[optB88-vdW//rev-vdW-DF2] the reaction N2O* → NO* + N* on Ir(111) (remark: not checked against measurements): reaction energy for separately adsorbed reactants and products = -1.24 eV
[rev-vdW-DF2//r²SCAN+rVV10] methylated a-SiO2 representing SiOCH, with surface densities of 2.8 nm⁻² for Si-CH3 and 1.4 nm⁻² for OH, reaction O-H* + Ta(NtBu)(NMe2)3 → O-Ta(NHtBu)(NMe2)3* (Ta(NtBu)(NMe2)3 = (tert-butylimido)tris(dimethylamido)tantalum), 1.45 nm² supercell (remark: r2SCAN+rVV10 missed its lab check on barriers; one patch of a glass that a learned potential made; the slab may have a lower form): activation barrier relative to the adsorbed state = 0.18 eV, ETS − E(separated reactants) = -0.72 eV
[PBEsol on r²SCAN geometries] InAs (F-43m), Mg on In's site at the coherent twin boundary on (111), a rotation twin, charge -1 (remark: not checked against measurements): dopant segregation energy at the site closest to the fault plane, taken from the side of the polar fault with the lower dopant energy, negative values meaning segregation is favored = -0.005 eV
[r²SCAN on HSE06 geometries] 4H-carborundum, substitutional B impurity at the C site paired with a substitutional N impurity at the C site, 4H polytype, charge +1, spin 1/2, on the hexagonal site of C and the quasi-cubic site of C, about C1 symmetry, nucleus: Si with 2 C at 1.87 Å, 1 N at 1.91 Å and 1 B at 1.92 Å, 1.92 Å from the atom with the most spin: Voronoi spin population of the atom = 0.003 electrons
[r²SCAN+rVV10//rev-vdW-DF2] I* on Hf/N-terminated HfN(100) (remark: the same calculation in rev-vdW-DF2 missed its lab check on binding energies; the program warned about an electronic state): adsorption free energy in the harmonic approximation at 200 °C and 10 Pa = -3.07 eV, adsorption free energy in the harmonic approximation at 300 °C and 10 Pa = -2.87 eV, adsorption free energy in the harmonic approximation at 400 °C and 10 Pa = -2.67 eV
[HSE06 on r²SCAN geometries] InGaZnO4 in the amorphous phase, O atom (bonded to 1 In, 2 Ga and 1 Zn; 3.53 Å from the defect) at an O vacancy holding one H (charge +1; as H on metal; the missing O was bonded to 1 In, 1 Ga and 1 Zn; nearest metals Ga at 1.7 Å, Zn at 2.1 Å, In at 2.3 Å, Zn at 2.8 Å and Zn at 3.0 Å) (remark: such values missed their lab check; a learned potential made the glass): nuclear quadrupole coupling constant C_Q of ¹⁷O = -3.51 MHz
[HSE06-D3(BJ)//r²SCAN+rVV10] amorphous TiO2 with 4.1 OH per nm², reaction O-H* + Ru(EtCp)2 → O-Ru(EtCp)* + EtCpH (Ru(EtCp)2 = bis(ethylcyclopentadienyl)ruthenium) at a full inhibitor layer of acetic acid (bound by AcOH + OH* → C2H3O2* + H2O; 4.1 per nm²), less one molecule per cell,, 1.46 nm² cell (remark: not checked against measurements; an unconfirmed saddle; one patch of a glass that a learned potential made): ETS − E(separated reactants) = 1.09 eV, activation barrier relative to the adsorbed state = 2.37 eV, change in transition-state energy on inhibition, inhibited minus uninhibited, most favourable site on each surface = 0.76 eV
[CCSD(T)//ωB97X-D3(BJ)] EI fragmentation SbH + e⁻ → H⁺ + Sb + 2e⁻ in the gas phase (remark: not checked against measurements): thermochemical onset at 0 K = 16.01 eV
[transition-state theory on rev-vdW-DF2//r²SCAN+rVV10] amorphous Si3N4 with NH2 and NH surface densities of 4.3 and 4.3 nm⁻², etch step (*N)3SiF + HF(g) + NH3(g) → (*N)2SiF2 + *NH + NH3(g) (HF breaking the Si-N back bond, with NH3 as the proton's relay), Si center, neighbors before reaction F (1.60 Å), N (1.73 Å), N (1.76 Å) and N (1.78 Å), scission of the 1.73 Å bond, 1.16 nm² cell (remark: r2SCAN+rVV10 missed its lab check on barriers; a higher saddle may lie on the way; its edge-sharing tetrahedra may be unusually reactive; one patch of a glass that a learned potential made; one site of one small amorphous model; other bonds change too; the surface is metastable, as it has a lower form): common logarithm of the rate coefficient in s⁻¹ for crossing the barrier from the adsorbed state at 25 °C = -9.5, common logarithm of the rate coefficient in s⁻¹ for crossing the barrier from the adsorbed state at 250 °C = -0.2, common logarithm of the rate coefficient in s⁻¹ for crossing the barrier from the adsorbed state at 600 °C = 4.7
[r²SCAN+rVV10] porous OSG low-k dielectric (SiCOH) with Si:CH3 = 3:2 (represented by Si27C18O45H54), one triplet O2 molecule, at the limiting aperture of a single model cell, centered 2.66 Å from the closest atom of the undeformed glass, with a nearest contact of 2.69 Å from diffusant O to network H (remark: the glass is a bond-switching model; the search can miss sites where the gas takes an electron or reacts; the top is approximate, as no saddle converged): hop distance over the barrier = 4.3 angstrom, maximum host-atom displacement between the endpoints of the migration step = 0.1 angstrom, saddle-point energy of that single hop relative to its higher-energy endpoint (lower-precision settings) = 0.02 eV, energy barrier for that single jump from its lower-energy side at coarser settings = 0.07 eV
[HSE06 on r²SCAN geometries] amorphous GaZnO_x (Ga/Zn = 1/2), O atom (bonded to 1 Ga and 3 Zn; 3.45 Å from the defect) at interstitial H (charge -1; as a hydroxyl; nearest metals Zn at 2.5 Å, Zn at 2.7 Å, Zn at 2.8 Å, Ga at 2.9 Å and Ga at 3.0 Å) (remark: such values missed their lab check; a learned potential made the glass; it may ionize in a larger cell; metals trap two of the electrons, and in HSE06 such forms are almost never as stable as charge +1): nuclear quadrupole coupling constant C_Q of ¹⁷O = -2.57 MHz
[LDA on r²SCAN+rVV10 geometries] free-standing Al2O3(100) (θ parent phase, C2/m, thickness of 6 cation layers), 11.8 × 2.9 × 5.6 Å cell setting, +2% equibiaxial strain, adsorbate-free (remark: not checked against measurements): surface energy σ (mean of both faces, relative to the equally strained crystal) = 1.00 J/m², energy relative to the bulk α (corundum, R-3c) phase without strain = 324.9 meV per cation, energy of the equally strained crystal that it was cut from relative to the bulk α (corundum, R-3c) phase without strain = 149.4 meV per cation, absolute vacuum-level difference between the two surfaces = 0.00 eV